DFT results

compound & space group & case & theory & remark & surface energy [J/m2] & measured \\
\hline
GaAs & #157 & (11$\bar{2}$0) face & r²SCAN+rVV10 & - & 0.98 & GaAs (zinc-blende, F-43m): surface energy 0.86 J/m² ((110) face) \\
L12 PbPt$_3$ & #221 & (221) face & r²SCAN & - & 1.10 & - \\
AlInO$_3$ & #194 & (10$\bar{1}$0) face & r²SCAN & - & 1.17 & - \\
ZnZrGe & #62 & (012) face & r²SCAN & - & 1.41 & - \\
B2 FeCo & Pm-3m & (100) surface & r²SCAN & - & 2.97 & - \\
Ga$_2$Pt$_5$Er & #139 & (116) face & r²SCAN & - & 1.39 & - \\
Zr2Se & Pnnm & (100) surface & r²SCAN+rVV10 & - & 1.40 & - \\
GaAg$_{11}$GdAs$_3$Se$_{16}$ & #8 & (001) face & r²SCAN+rVV10 & may be polar & 0.30 & - \\